Simulation summary

rutile stannic oxide (space group P42/mnm, tetragonal), +1.5% equibiaxial strain in (001) | LDA | electron effective mass: 0.20 mₑ; vs measured: unstrained SnO2 (P42/mnm): electron mass = 0.3 m_e (density-of-states)
tetragonal SnSiGe2 (space group I-42d, tetragonal), uniaxially strained by +1% along [001] | B3PW91 | calculated lowest direct bandgap: 1.059 eV
monoclinic TaHfC2 (space group P2/m, monoclinic), uniaxially strained by +3.6% along [100] | GGA-PBE | lattice parameter a: 5.789 Å | b-axis length: 3.204 Å | lattice parameter c: 7.819 Å | volumetric mass density: 13.17 g/cm3 | average nearest-neighbor distance ⟨dNN⟩: 2.271 Å | shortest Hf–neighbor distance in the first coordination shell: 2.292 Å; vs measured: unstrained Ta0.5Hf0.5C (alloy, rock salt, Fm-3m): density = 13.6 g/cm³ (X-ray diffraction)
tetragonal GeGaInSe4 (space group I-4m2, tetragonal) | GGA-PBEsol | density of states within about 0.2 eV of the Fermi energy: 0.286 states/eV per atom
orthorhombic Ga3Au (space group Amm2, orthorhombic), +1.5% equibiaxial strain in (001) | GGA-PBEsol | d_max from Ga to its first coordination shell: 3.114 Å | lattice strain Δd/d0 of the (001) planes: -1.703 %
trigonal Ti3Sr2BaO9 (space group P-3m1, trigonal) | GGA-PBEsol | bulk modulus K: 183 GPa
monoclinic Bi2Sb2S3Te3 (space group Cm, monoclinic), +2% equibiaxial strain in (010) | PBE+D3(BJ) | harmonic average of the effective mass of holes over crystal directions: 0.251 mₑ | strain-induced change in total energy: 4.171 meV per atom | average in-plane stress (tensile positive): 1.111 GPa
trigonal Al2NP (space group P3m1, trigonal), -2% equibiaxial strain in (0001) | PET-OMat-S (machine-learned potential) | mean atomic volume: 15 Å³ per atom